Simulation summary

With r2SCAN+rVV10, we obtain for a neutral vacant Zr site in Ga₃ZnZr₂ [No. 166] (supercell of 24 atoms) a density of states within about 0.4 eV of the Fermi level of 0.403 states/eV per atom.
Calculations on La at the Sr position (next to 4 In and 3 Sn) in SnInSr₂ [No. 11] (1 of 16 replaced) with SOGGA yield a density of states within about 0.4 eV of the Fermi level of 0.577 states/eV per atom.
Calculations on a neutral Zn vacancy (next to 3 Sn) in BaSrZn2SiSn [P3m1] (24-atom cell) with HSEsol yield a density of states within about 0.4 eV of the Fermi level of 0.212 states/eV per atom.
Calculations on barium cuprate [No. 152] with HSE06 yield a density of states within about 0.4 eV of the Fermi level of 0.350 states/eV per atom.
Calculations on a neutral N interstitial in CuIn4 [C2/m] (30-atom cell) with PBEsol yield a density of states within about 0.4 eV of the Fermi level of 0.393 states/eV per atom.
With r2SCAN+SOC, we obtain for Sn₃WS₅Se₃ [No. 8] a density of states within about 0.4 eV of the Fermi level of 0.389 states/eV per atom.
Calculations on F at the O position (next to 3 Ir) in Ir₃TiO₈ [No. 148] (1 of 16 replaced) with r2SCAN yield a density of states within about 0.4 eV of the Fermi level of 0.466 states/eV per atom.
With LDA, we obtain for a neutral vacant Rh site in Ga₆RhSr [No. 123] (supercell of 32 atoms) a density of states within about 0.4 eV of the Fermi level of 0.345 states/eV per atom.
Calculations on Hf at the Nb position in RhNb₃ [No. 223] (1 of 24 replaced) with r2SCAN+SOC yield a density of states within about 0.4 eV of the Fermi level of 0.781 states/eV per atom.
With HSE12s, we obtain for Ni at the Pt position in Cr3Si-type PtMo₃ (1 of 8 replaced) a density of states within about 0.4 eV of the Fermi level of 0.798 states/eV per atom.
With HSE06, we obtain for a neutral vacant Zn site in ZnCu₂IrSc₄ [No. 166] (supercell of 32 atoms) a density of states within about 0.4 eV of the Fermi level of 0.525 states/eV per atom.
Calculations on a neutral Ge vacancy (next to 3 C) in Ge3Si5C6 [Cm] (42-atom cell) with LDA yield a density of states within about 0.4 eV of the Fermi level of 0.172 states/eV per atom.
With SG4, we obtain for InPt₇ [No. 225] a density of states within about 0.4 eV of the Fermi level of 1.147 states/eV per atom.
Calculations on Mo₅TiGe₂ [No. 115] with EV93 yield a density of states within about 0.4 eV of the Fermi level of 0.469 states/eV per atom.
With MS-B86bl, we obtain for a neutral B interstitial in MgSc2Sn [P4/mmm] (32-atom cell) a density of states within about 0.4 eV of the Fermi level of 0.834 states/eV per atom.
Calculations on Te at the vanadium position in V₂MgO₄ [No. 141] (1 of 8 replaced) with PBEsol yield a density of states within about 0.4 eV of the Fermi level of 0.539 states/eV per atom, a spin polarisation near the Fermi level of -2.80 %, a net spin moment of the cell of 1.29 μB and a largest spin moment on one atom of 1.782 μB.
With HSEsol, we obtain for a neutral Ni vacancy (next to 7 Fe, 4 Ni and 1 Si) in Fe5Ni6Si [C2/m] (24-atom cell) a density of states within about 0.4 eV of the Fermi level of 0.337 states/eV per atom, a spin polarisation near the Fermi level of -35.04 %, a net spin moment of the cell of 37.09 μB and a largest spin moment on one atom of 3.276 μB.
With HSE06, we obtain for Ni₄CoSi₁₀ [No. 87] a density of states within about 0.4 eV of the Fermi level of 0.148 states/eV per atom.
Calculations on Co substituting for Fe (site 4 of 4) in Fe4PtPd2Ni3 [P4mm] (25% Co) with r2SCAN yield a density of states within about 0.4 eV of the Fermi level of 0.788 states/eV per atom, a spin polarisation near the Fermi level of -57.72 %, a net spin moment of the cell of 14.13 μB and a largest spin moment on one atom of 3.187 μB.
Calculations on a neutral vacant Nb site (site 2 of 4) in Nb₃As₂P [No. 44] (supercell of 36 atoms) with r2SCAN yield a density of states within about 0.4 eV of the Fermi level of 0.429 states/eV per atom.
With r2SCAN+rVV10, we obtain for a neutral vacant Al site (next to 5 Al, 5 Co and 4 Ru) in Al₃CuCo₃Ru [No. 99] (supercell of 32 atoms) a density of states within about 0.4 eV of the Fermi level of 0.641 states/eV per atom, a spin polarisation near the Fermi level of -37.03 %, a net spin moment of the cell of 17.56 μB and a largest spin moment on one atom of 2.046 μB.
Calculations on a neutral vacant Ge site (site 1 of 6) in Ge₆SiC [No. 1] (supercell of 32 atoms) with PBEsol yield a density of states within about 0.4 eV of the Fermi level of 0.217 states/eV per atom.
Calculations on InCuAu₃ [No. 14] with HSE06 yield a density of states within about 0.4 eV of the Fermi level of 0.229 states/eV per atom.
Calculations on ordered Ge₀.₇₅Si₀.₂₅ [No. 148] with r2SCAN+rVV10 yield a density of states within about 0.4 eV of the Fermi level of 0.171 states/eV per atom.
With HSE06, we obtain for a neutral vacant Co site in Al₃Co [No. 136] (supercell of 32 atoms) a density of states within about 0.4 eV of the Fermi level of 0.206 states/eV per atom.
Calculations on CrB-type NbB [Cmcm] with SOGGA11 yield a density of states within about 0.4 eV of the Fermi level of 0.247 states/eV per atom.
Calculations on neutral interstitial H in PdYAs₂ [No. 12] (supercell of 32 atoms) with PBEsol (remark: doubtful: it relaxed to a cell whose proportions differ from the given one's by over 8%) yield a density of states within about 0.4 eV of the Fermi level of 0.586 states/eV per atom.
With r2SCAN+rVV10, we obtain for a substitutional Sb atom in gold [No. 229] (1 of 32 replaced) a density of states within about 0.4 eV of the Fermi level of 0.284 states/eV per atom.
Calculations on Ga₂FeTa₆ [No. 189] with MS-B86bl yield a density of states within about 0.4 eV of the Fermi level of 0.603 states/eV per atom.
With HSE06, we obtain for Pd5CuSn2 [Pbam] a density of states within about 0.4 eV of the Fermi level of 0.307 states/eV per atom.
Calculations on Ni at the Co position (next to 4 Co, 4 Ru and 4 Ta) in Co₃Ru₃Ta₂ [No. 99] (1 of 12 replaced) with PBEsol yield a density of states within about 0.4 eV of the Fermi level of 1.081 states/eV per atom.
Calculations on Au substituting for W in hexagonal WC [P-6m2] (1 in 18) with LDA yield a density of states within about 0.4 eV of the Fermi level of 0.228 states/eV per atom.